r2SCAN meta-GGA gives tetragonal LiTiHf2O6 (lithium titanium hafnium oxide) (space group I4/m) a density of 8.447 g/cm³, a mean distance to the nearest neighbour of 1.926 Å, a lattice constant a of 5.243 Å, a lattice constant c of 7.263 Å and a mean distance from the Hf site to its 4 nearest neighbours of 2.161 Å.